Calculations on [As(C2H3O2)2(OH)]⁰(aq) (trigonal pyramidal, singlet, ligand bound by 2 carboxyl O; ligand, in any protonation state: acetate) with ωB97M-V/SMD//B3LYP-D4 with no outer waters yield an intrinsic atomic orbital charge on As of 1.41 e, a mean intrinsic atomic orbital charge per acetate ligand of -0.50 e, an intrinsic atomic orbital charge on the hydroxide ligand of -0.40 e and an intrinsic atomic orbital charge on the most positive H of 0.421 e.